Calculated properties

* amorphous SiO2 with a methylated surface, used as a model of SiOCH, having 2.8 Si-CH3 and 1.4 OH per square nanometer, reaction Ru(chd)(CO)3 → Ru(chd)(CO)2* + CO (Ru(chd)(CO)3 = tricarbonyl(1,3-cyclohexadiene)ruthenium) at a full inhibitor layer of (dimethylamino)trimethylsilane (bound by SiMe3(NMe2) + H* → SiC3H9* + C2H7N; 0.7 per nm²), A = 1.45 nm², P = 10 Pa: transition-state theory on optB88-vdW//r2SCAN+rVV10 (remark: not checked against measurements; a product has no bond to the surface, and might desorb; one patch of a glass that a learned potential made; the slab may have a lower form; with estimated vibrations) log10 kr (reverse reaction, kr in s⁻¹) at 250 °C 12.5, kB T² d ln k_des/dT for the gaseous product at 250 °C 0.26 eV, base-10 logarithm of the product desorption rate constant in s⁻¹ at 250 °C 12.2